When copper in an interstitial position in zinc-blende AlP (charge state +1) is calculated with HSE06, the Cu–P distance to the 4 nearest P neighbors is 2.39 angstrom, the spring constant along the Cu–P axis for each of the 4 nearest P atoms is 2.7 eV/Å², the Cu–Al distance to the 6 nearest Al neighbors is 2.79 angstrom and the spring constant along the Cu–Al axis for each of the 6 nearest Al atoms is 1.1 eV/Å².